First-principles data

1. adsorbate-free Pt(111) surface, ordered monolayer of the carboxylic acid C7H6O2 (R-COOH → RCOO* + ½ H2, R = phenyl): rev-vdW-DF2 (remark: not checked against measurements; a small difference, which magnifies errors) ΔE per added molecule (3.75 → 4.28 molecules/nm², ΔE < 0 favorable) -1.1 eV, ΔE per added molecule (4.28 → 5.00 molecules/nm², ΔE < 0 favorable) -0.8 eV
2. hydroxylated α-cristobalite SiO₂(101) (single silanols, 4.9 OH/nm²), reaction O-W(NtBu)2(NMe2)* + N2H4 → O-W(NtBu)2(NHNH2)* + HNMe2 (co-reactant's ligand exchange; following O-H* + W(NtBu)2(NMe2)2 → O-W(NtBu)2(NMe2)* + HNMe2; the grafted W is bonded to one O of the surface), 1.63 nm² cell: transition-state theory on RPBE//r²SCAN+rVV10 (remark: r2SCAN+rVV10 missed its lab check on barriers; a higher saddle may lie on the way; a lower path may exist) lg(r/s⁻¹) per vacant site for reaction from the gas phase at 100 °C and 1 Torr -17.3, lg(r/s⁻¹) per vacant site for reaction from the gas phase at 200 °C and 1 Torr -13.3, lg(r/s⁻¹) per vacant site for reaction from the gas phase at 300 °C and 1 Torr -10.7, lg(r/s⁻¹) per vacant site for reaction from the gas phase at 400 °C and 1 Torr -8.9
3. short-circuited Ir/PbTiO₃/Ir heterostructure (tetragonal P4mm film, all layers (001)-oriented), 16 cation planes thick, ending in TiO2 below and PbO above, fcc Ir strained to fit the film, abrupt single-domain model: PBEsol on r²SCAN+rVV10 geometries (remark: not checked against measurements) [E(P↑) − E(P↓)]/A -0.93 J/m²
4. alpha-Al2O3 (R-3c), Hf on Al's site next to Si on Al's site, charge -1, spin 1/2, about C3 symmetry, nucleus: Al with 6 O at 1.84 to 1.99 Å, 3.23 Å from the atom with the most spin, mean of 3 alike: HSE06 (remark: this charge is never the stable one) ²⁷Al quadrupolar coupling constant -3.41 MHz, EFG asymmetry parameter η 0.61, spin-up minus spin-down electron count in the atom's Voronoi cell -0.001 electrons, atomic p spin population ρp (PAW sphere) -0.001 electrons
5. IrF on Al/Ir-terminated IrAl(110) with 15.6 preadsorbed Al atoms/nm², 1.02 nm² cell: rev-vdW-DF2 d_min(Ir–Al), adsorbate Ir to surface Al 2.37 Å, intra-adsorbate Ir–F bond length 1.94 Å
6. boron nitride (BN) (P6₃mc), cleavage along the (101̄0) plane, wurtzite structure: r2SCAN (remark: this method missed its lab check; leaves out plastic flow and lattice trapping) Griffith fracture toughness K_Ic (min. over crack front orientations) 1.95 MPa m^0.5, Griffith fracture toughness K_Ic (max. over crack front orientations) 2.01 MPa m^0.5
7. first intermediate on the reaction profile for Si-O bond breaking in water with HF as the etchant (SiO₂ represented by the Si(OH)F₂-OSiH₃ cluster), 6 further explicit waters, etchant at 1 mol/L, associative path; at this point: adduct: B3LYP-D4/C-PCM distance between the central Si and the leaving O 1.665 Å
8. BF₃ on Ir(100): detailed balance with unit sticking on optB88-vdW//rev-vdW-DF2 (remark: the same calculation in rev-vdW-DF2 missed its lab check on binding energies) log10 k_des (s⁻¹) at 200 °C 12.2, log10 k_des (s⁻¹) at 300 °C 12.4, log10 k_des (s⁻¹) at 400 °C 12.6
9. amorphous In-Ga-Zn oxide (In:Ga:Zn = 1:3:2), Zn atom (neighbours O at 1.93, 1.94 and 2.13 Å; H at 1.68 Å; nearest metal Ga at 2.98 Å; 1.68 Å from the defect) at an O vacancy holding one H (charge +1; as H on metal; the missing O was bonded to 2 In, 1 Ga and 1 Zn; nearest metals In at 2.0 Å, Zn at 2.1 Å, In at 2.4 Å, Ga at 3.0 Å and Ga at 3.3 Å): LAK on r²SCAN geometries (remark: such values missed their lab check; a learned potential made the glass) ⁶⁷Zn quadrupolar coupling constant C_Q 23.5 MHz, EFG asymmetry parameter η 0.45
10. interstitial La atom in borosilicate glass with a B:Si ratio of 4:15, mean over cells' lowest sites: DD-PBE0 on r²SCAN geometries (remark: not checked against measurements; the glass is a bond-switching model; charge or spin leaves the guest in some cells) (0/1+) defect level above the top of the valence band 7.67 eV
11. amorphous In-Ga-Zn oxide (In:Ga:Zn = 2:1:3), 13 O atoms (those within 4 Å of the defect) at interstitial H (charge -1; as H on metal; nearest metals Ga at 1.6 Å, In at 2.1 Å, In at 2.9 Å, Zn at 3.4 Å and Ga at 3.7 Å): r2SCAN (remark: not checked against measurements; a learned potential made the glass; usually not the lowest form at this charge; includes a lasting rearrangement of the glass; without the cell's charged background, about 0.2 eV higher per unit of positive charge) mean initial-state O 1s core-level shift (CLS) in binding energy vs. the same atoms without the defect -0.12 eV
12. amorphous In-Ga-Zn-O (In:Ga:Zn = 5:1:3), Ga atom (bonded to 4 O; 3.26 Å from the defect) at an O vacancy (charge 0; the missing O was bonded to 2 In, 1 Ga and 1 Zn; nearest metals In at 1.7 Å, In at 1.9 Å, Zn at 2.6 Å, Ga at 3.2 Å and Ga at 3.3 Å): LAK on r²SCAN geometries (remark: such values missed their lab check; a learned potential made the glass) ⁷¹Ga QCC (C_Q) 20.9 MHz
13. monoclinic HfO2 (P21/c), W on Hf's site next to a vacancy of O, on the O site with 4 Hf neighbours at a mean 2.20 Å, net spin 2 μB at charge 0 and 3 μB at charge -1, in a metastable form at charge -1: HISS + one-dimensional multiphonon theory with HSE06 coupling (remark: such values missed their lab check badly, and real capture can be far faster) direct non-radiative multiphonon capture cross-section for electrons at 300 K, defect initially in charge state 0 1.4e-14 cm²
14. dissociation of adsorbed SiIOH into SiOH* and I* on Si-terminated Mo₅Si₃(110): harmonic transition-state theory on optB88-vdW//rev-vdW-DF2 (remark: the same calculation in rev-vdW-DF2 missed its lab check on barriers) log10(kf/s⁻¹) at 200 °C 9.3, log10(kf/s⁻¹) at 300 °C 9.9, log10(kf/s⁻¹) at 400 °C 10.3, log₁₀(k_−1/s⁻¹), reverse step, per site with θ = 1 for each reacting adsorbate, T = 300 °C 4.8
15. cleavage of the Si–Ge bond by aqueous HF₂⁻ in the SiH₂(GeH₃)-GeH₃ cluster model of SiGe, 6 further explicit waters, etchant at 1 mol/L, associative path: PBE0-D3(BJ)/SMD//B3LYP-D4 (remark: this method missed its lab check; the change with temperature is unreliable; rough, as its top isn't a saddle; ωB97M-V's barriers for Ge and SiGe are far above those from measured etch rates) common logarithm of the transition-state theory (TST) rate per bond per second in 1 molar etchant at 80 °C -2.2
16. SiHI₂* dissociation to SiHI* + I* on the Ru/Si termination of CsCl-type RuSi(110), Si-precovered at 14.4 nm⁻², 0.97 nm² cell: harmonic transition-state theory on r²SCAN+rVV10//rev-vdW-DF2 (remark: the same calculation in rev-vdW-DF2 missed its lab check on clean surfaces' barriers) log10(kf/s⁻¹) at 200 °C 9.6, log10(kf/s⁻¹) at 300 °C 10.1, log10(kf/s⁻¹) at 400 °C 10.5